DFT results

Within PBE, K2CrO4 [Pnma] (remark: without LO-TO splitting) is found to have an ω$_{max}$(Γ) of 930 cm^-1.

Li2ZrF6 [P-31m] was studied in BEEF-vdW (remark: without LO-TO splitting), where its ω$_{max}$(Γ) equals 548 cm^-1.